First-principles data

Formula  Space group  Case  Method  Electron affinity [eV]
Y8C4Bi  C2/m, #12  (110)-oriented surface, 6.9 Å thick  DFT-r2SCAN  2.9
In3AlSb4  P3m1, #156  (11-20)-oriented surface, 9.1 Å thick  DFT-HSE06  3.6